First-principles data

Cr23C6 (Fm-3m, cubic), B_C, 1 out of 6 by SevenNet-0 (machine-learned potential) => substitutional energy -0.23 eV
CdZn3Te4 (R3m, rhombohedral), In_Cd, 1 out of 4 by GGA-PBEsol => substitutional energy 1.01 eV
CdZn7Te8 (Cm), In substituting for Zn (site 6 of 7), 1 in 21 by r²SCAN (remark: doubtful) => substitutional energy 1.28 eV
Y2Pd2In (P4/mbm, tetragonal), Ni_Pd, 1 out of 12 by r²SCAN => substitutional energy 1.12 eV
litharge (plumbous oxide), Nb_Pb, 1 out of 16 by rev-vdW-DF2 (remark: doubtful) => substitutional energy -0.73 eV
SrCaPd4Sn2 (P-6m2, hexagonal), Ga_Sn, 1 out of 8 by vdW-DF2 (remark: doubtful: it includes the strain energy of another functional's geometry) => substitutional energy -0.15 eV
Cu2FeGeSe4 (Fmm2), Bi substituting for Ge, 1 in 4 by r²SCAN => substitutional energy 0.79 eV
Hf4NiAl (I422, tetragonal), Ge_Al, 1 out of 4 by PET-OMat-S (machine-learned potential) => substitutional energy -1.15 eV
Nb3Mo3CoAl (R3, rhombohedral), Pd_Co, 1 out of 4 by PET-OMat-S (machine-learned potential) => substitutional energy -0.30 eV
BaH4O2I2 (C2/c, monoclinic), Te_I, 1 out of 8 by MACE-MPA-0+D3(BJ) (machine-learned potential) => substitutional energy 2.42 eV
PdNi2Sn (P4/mmm), Ag substituting for Pd, 1 in 8 by HSE (remark: doubtful: it includes the strain energy of another functional's geometry) => substitutional energy 1.07 eV
copper(II) tetracyanidoborate (CuB2C8N8), P_N (site 1 of 3) in a sheet, 1 out of 8 by LDA (remark: doubtful: it includes the strain energy of another functional's geometry) => substitutional energy 1.61 eV